Calculated properties

With DFT (r2SCAN), we obtain for TiAuGa in P-6m2 a volume of 16.4 Å³ per atom.

With hybrid DFT (HSE06), we obtain for Cd3CaO4 in Cmmm ((001) biaxial strain, ε = +0.5%) a calculated smallest direct gap of 1.550 eV, an energy relative to the unstrained cell of 0.403 meV/atom and a mean in-plane stress, positive in tension of 1.116 GPa.

Calculations on Ba2MnS3 in Pnma (constrained to the Ba2ZnS3 lattice) with hybrid DFT (HSE06) yield a mean electron effective mass of 0.58 electron masses.

Calculations on Ca5Pb4Al in P4/mmm with DFT (LDA) yield a volume of 26.7 Å³ per atom.

With DFT-PBEsol, we obtain for In3AlAs2Sb2 in P-4m2 ([100] axis strained uniaxially by +3.6%) a calculated band gap of 0.00 eV.

Calculations on CsLi2AsO4 in I-42m with MACE-MPA-0+D3(BJ) (machine-learned potential) yield a formation energy of -1.90 eV per atom.

With DFT (r2SCAN), we obtain for SrAl2S4 in I422 a formation energy of -1.69 eV per atom.

With BLYP, we obtain for InGaZnO4 in R3m ((11-20) biaxial strain, ε = -3%) a mean electron effective mass of 0.18 electron masses. As measured, unstrained InGaZnO4 (amorphous) has an electron mass of 0.34 m_e.

Calculations on NaHg2GaS4 in Ama2 with evGW0@r²SCAN yield a calculated band gap of 1.47 eV.

With DFT (r2SCAN), we obtain for TlNiAlF6 in P312 ((0001) biaxial strain, ε = +3.6%) a net magnetic moment of 0.22 μB per atom.

Calculations on CaPtN in P42/mmc with DFT (r2SCAN) yield a volume of 16.9 Å³ per atom.

Calculations on TiNi3 in Pmmn with DFT (r2SCAN) (remark: doubtful: the average over energy may be far from the value at the Fermi level itself, and can even change the other way) yield a density of states within about 0.2 eV of the Fermi level of 0.465 states/eV per atom.